DFT results

Calculations on Nb4Sn8S12Se11Cl [P3m1] with r²SCAN+D3(BJ) yield a density of states within about 0.4 eV of the Fermi energy of 0.204 states/eV per atom.

With MGGAC, we obtain for a neutral Pt-on-Pd antisite (next to 2 Mg, 8 Pd and 2 Pt) in Mg2Pt3Pd8 [P-1] (26-atom cell) a density of states within about 0.4 eV of the Fermi energy of 0.992 states/eV per atom.

With DFT (r2SCAN), we obtain for substitutional Hf on the Ta site (next to 8 W) in Ta4W3Ir [Pmmm] (Hf doping level: 12.5%) a density of states within about 0.4 eV of the Fermi energy of 0.523 states/eV per atom.

With MS2, we obtain for neutral H at an interstitial site in RuRh2 [P-3m1] (simulation box of 27 atoms) a density of states within about 0.4 eV of the Fermi energy of 1.025 states/eV per atom.

Calculations on Ni substituting for Co (site 3 of 4) in CoPt [R3m] (6.25% Ni) with DFT (r2SCAN) yield a density of states within about 0.4 eV of the Fermi energy of 0.960 states/eV per atom, a spin polarisation in the vicinity of the Fermi level of -50.87 % and a largest atomic spin magnetic moment of 2.078 μ_B.

With DFT (r2SCAN), we obtain for Sn substituting for Sb in Sc2SbSe [Pnma] (1 in 8) a density of states within about 0.4 eV of the Fermi energy of 0.477 states/eV per atom.

With r²SCAN+SOC, we obtain for Hf5TiC6 [P-3m1] a density of states within about 0.4 eV of the Fermi energy of 0.127 states/eV per atom.

With r²SCAN+SOC, we obtain for Au8Ag3Ga2 [Cmmm] a density of states within about 0.4 eV of the Fermi energy of 0.287 states/eV per atom.

Calculations on BaIr2B2 [I4/mmm] with r²SCAN+rVV10 yield a density of states within about 0.4 eV of the Fermi energy of 0.262 states/eV per atom.

Calculations on substitutional Si on the Al site (site 1 of 3) in FeAl6 [Cmcm] (1/24 substitution) with DFT (LDA) yield a density of states within about 0.4 eV of the Fermi energy of 0.342 states/eV per atom.

Calculations on substitutional Mo on the Ta site (site 3 of 3) in Ta3WO6 [R3] (1/12 substitution) with mBEEF (remark: doubtful: the cells may differ in a second way, such as a distortion that only some of them made, so their differences needn't come from the stated change) yield a density of states within about 0.4 eV of the Fermi energy of 0.327 states/eV per atom.

Calculations on a neutral Sc vacancy defect (site 2 of 2) in Sc4CuC2Sb [P-6m2] (simulation box of 32 atoms) with DFT (LDA) yield a density of states within about 0.4 eV of the Fermi energy of 0.392 states/eV per atom.

Calculations on a neutral Mg vacancy defect in MgGa12 [Im-3] (simulation box of 52 atoms) with DFT (PBEsol) yield a density of states within about 0.4 eV of the Fermi energy of 0.382 states/eV per atom.

Calculations on TaRh2Ni [P4/mmm] with HISS yield a density of states within about 0.4 eV of the Fermi energy of 0.520 states/eV per atom.

Calculations on a neutral Ga vacancy defect (site 2 of 2) in BaSrGa2Al2 [P4mm] (simulation box of 24 atoms) with hybrid DFT (HSE06) yield a density of states within about 0.4 eV of the Fermi energy of 0.357 states/eV per atom.

With hybrid DFT (HSE06), we obtain for a neutral Mg vacancy defect in Mg2WPd9 [P4/mmm] (simulation box of 48 atoms) a density of states within about 0.4 eV of the Fermi energy of 0.455 states/eV per atom.